Q: What does HSE06 hybrid DFT give for interstitial vanadium inside the layer in free-standing monolayer 2H-MoS2?
A: The preferred charge state when the Fermi level lies at the middle of the band gap is 0.00 e, the maximum stable charge state is 1 e and the most negative stable charge state is -1 e.